Computed values

When an O atom (bonded to 1 In, 1 Ga and 1 Zn; 3.59 Å from the defect) at interstitial H (charge -1; as H on metal; nearest metals In at 1.7 Å, In at 3.0 Å, Ga at 3.2 Å, In at 3.3 Å and Zn at 3.6 Å) in a-InGaZnO4 at a low density of 4.75 g/cm³ is calculated with DFT (r2SCAN) (remark: not checked against measurements; a learned potential made the glass; usually not the lowest form at this charge; without the cell's charged background, about 0.2 eV higher per unit of positive charge; with the core hole its sign may differ), the initial-state ΔBE(O 1s) vs. the O mean in the defect-free film is -0.32 eV and the initial-state oxygen 1s core-electron binding energy minus that of the same atom without the defect is -0.03 eV.